Computed values

formula  system  theory  remark  thermodynamic charge-state transition energy (+2/+1) measured from the valence band top of amorphous InGa3Zn2O8 [eV]
V_O–S complex near the a-Al2O3/a-InGa3Zn2O8 interface  a-Al2O3 side of interface 1, d = 0.7 Å  HISS  one site in one model; one charge is only metastable; includes a wider rearrangement of the stack; an unsure charge correction; its depth differs with its charge; the same calculation in HSE06 missed its lab check  5.25